GGA-PBEsol predicts that SrCd in Pm-3m has a computed band gap of 0.00 eV.

GGA-PBEsol gives wurtzite CdS in P6_3mc a bulk modulus of 62 GPa. In experiments on CdS (P63mc), the bulk modulus is 59 GPa (hexagonal, 293 K, polycrystal average from single-crystal data).